Computed values

FeZn (P4/mmm)
functional: r2SCAN+rVV10
interfacial adhesion work W_adh with Al(001) at the r²SCAN+rVV10 level: 4.14 J/m^2
Wad/W_coh with Al(001) (r²SCAN+rVV10): 1.691